optB88-vdW//rev-vdW-DF2 predicts that the reaction Ti(CH2)Cl3* → TiCl3* + CH2* on Al-terminated Al3Ti(110) (remark: this method puts whole depositions too far uphill) has an energy of reaction with all species adsorbed separately of 0.07 eV.
rev-vdW-DF2 predicts that the CH2 adsorbate on Ir(111) (remark: some starts fell apart, so it may be short-lived) has a closest C(ads)–Ir(surf) contact of 2.07 Å and a C–H bond distance in the adsorbate of 1.10 Å.
r²SCAN+rVV10 gives a C atom (in C4F2; bonded to C, and to N and 2 Ta of the surface) of reacted hexafluorobutadiene (split into C4F2 (on N and Ta) and 4 × F (on Ta)) on clean, distorted cubic TaN(100) surface (θ = 0.65 nm⁻²) (remark: the thin slab distorts; the surface is metastable, as it has a lower form; other products may be lower) a bonded C–C distance of 1.42 Å, an adsorbate–substrate bond distance d(C–N) of 1.47 Å, a shortest C(adsorbate)–Ta(surface) bond length of 2.16 Å, a max. C-Ta bond length (adsorbate-substrate) of 2.31 Å and a height above the topmost non-hydrogen atom of the adsorbate-free surface of 0.8 Å.
ωB97M-V/SMD//B3LYP-D4 with 12 explicit outer waters gives MoF3(OH)2(H2O)⁻ (aq) (S = 1 state in an octahedral environment) a total intrinsic atomic orbital (IAO) charge on the outer waters of -0.07 e.
r²SCAN + T-matrix and Boltzmann transport gives Ag substituting for C in zinc-blende CSi (charge state +3, free-carrier scattering neglected, defect concentration 1 × 10²⁰ cm⁻³) (remark: this method missed its lab check on dopants that give free carriers; the defect's scattering is probably a little low) a lattice thermal conductivity (LTC) at T = 200 K of 229 W m-1 K-1, a lattice thermal conductivity (LTC) at T = 400 K of 155 W m-1 K-1 and a lattice thermal conductivity (LTC) at T = 600 K of 116 W m-1 K-1.
LAK predicts that Hf2Ni2Sn [P4/mbm] (r2SCAN structure) has a specific Sharvin conductance, (001) plane of 0.698 ×10¹⁵ S/m², a specific Sharvin conductance, (100) plane of 0.239 ×10¹⁵ S/m², a specific Sharvin conductance, (110) plane of 0.232 ×10¹⁵ S/m², a specific Sharvin conductance, (101) plane of 0.644 ×10¹⁵ S/m² and a specific Sharvin conductance, (111) plane of 0.602 ×10¹⁵ S/m².
r²SCAN+rVV10 predicts that an unsupported ultrathin film of rutile-phase TiO2 (P42/mnm) consisting of 4 cation planes parallel to (110) (in-plane lattice: relaxed, reference area: as cut, surfaces: bare) (remark: the same calculation in HSE06 missed its lab check; the k-mesh can miss a band edge) has a bulk-referenced ionization potential (average of the two surfaces) of 7.46 eV.
PBE0-D3(BJ) gives gaseous [Al(NHMe)3]2 a dipole moment μ of 0.72 D, an E_HOMO of -5.87 eV, a computed E_LUMO − E_HOMO of 5.51 eV, a ZPE correction to the electronic energy of 864.7 kJ mol⁻¹, a molar entropy under standard conditions of pressure, 298 K of 661 J/(mol K) and an ω of the strongest IR band (harmonic) of 2981 1/cm.
PBEsol predicts that Al2Zr3 [No. 136] (r²SCAN geometry) has an average Fermi velocity of 2.33 ×10⁵ m/s.
r²SCAN+rVV10 predicts that GaN (wurtzite), Lu content 4.17% of cation sites (zero stress, one Ga46Lu2N48 special quasirandom structure (SQS)) has an average Bader charge of Ga of 1.66 e, an average Bader charge of Lu of 1.96 e and an average Bader charge of N of -1.67 e.
r2SCAN predicts that an O atom (bonded to 1 Ga and 2 Zn; 3.59 Å from the defect) at interstitial H (charge -1; as a hydroxyl; nearest metals Ga at 2.4 Å, Zn at 2.5 Å, Zn at 2.5 Å, Zn at 2.6 Å and Zn at 3.0 Å) in amorphous ternary oxide containing gallium and zinc in a mole ratio of 1 to 5 (remark: not checked against measurements; a learned potential made the glass; it may ionize in a larger cell; metals trap two of the electrons, and in HSE06 such forms are almost never as stable as charge +1; includes a lasting rearrangement of the glass; without the cell's charged background, about 0.2 eV higher per unit of positive charge; with the core hole its sign may differ) has an initial-state oxygen 1s core-electron binding energy minus its mean value in the film without defects of -0.34 eV and an O 1s binding energy shift in the initial-state approximation, relative to the same atom without the defect of -0.23 eV.
LAK on r²SCAN geometries gives an O atom (bonded to 3 In and 1 Zn; 3.16 Å from the defect) at an O vacancy holding one H (charge +1; as H on metal; the missing O was bonded to 3 In; nearest metals In at 2.0 Å, In at 2.2 Å, In at 2.2 Å, Ga at 3.0 Å and Zn at 3.1 Å) in amorphous In-Ga-Zn oxide (In:Ga:Zn = 4:2:3) (remark: such values missed their lab check; a learned potential made the glass) a ¹⁷O quadrupole coupling constant (C_Q) of -3.71 MHz.